formula, symmetry, functional, formation energy [eV/atom]
SrCa2LaIr, P4/mmm, HSE06, -0.3